First-principles data

Formula; Case; Functional; Remark; Reaction energy before product desorption, relative to the separated reactants [eV]; Overall energy change of reaction from isolated reactants to isolated products [eV]
amorphous HfO2 with 6.7 F per nm²; "reaction Ru(tmm)(CO)3 → Ru(tmm)(CO)2* + CO (Ru(tmm)(CO)3 = tricarbonyl(trimethylenemethane)ruthenium) at a full inhibitor layer of butanethiol (bound by BuSH + F* → C4H9S* + HF; 4.2 per nm²), 1.19 nm² cell"; r2SCAN+rVV10; "not checked against measurements; a surface atom is drawn up, over an unknown barrier; one patch of a glass that a learned potential made; the slab has a lower form"; 2.40; 2.41